crystal & space group & case & method & remark & volume [Å³/atom] \\
\hline
ScAu$_{2}$NiO$_{4}$ & No. 164 & - & MACE-MPA-0 (machine-learned potential) & not the ground state & 13 \\
PbZn$_{5}$S$_{6}$ & No. 156 & - & PBE & - & 22 \\
AsSbSeTe$_{2}$ & No. 44 & - & PET-MAD-S 1.6 (machine-learned potential) & - & 28 \\
Co$_{2}$CrFe$_{3}$O$_{8}$ & No. 166 & (0001) in-plane biaxial strain of -1.5% & rigid-ion Morse (force field) & - & 10 \\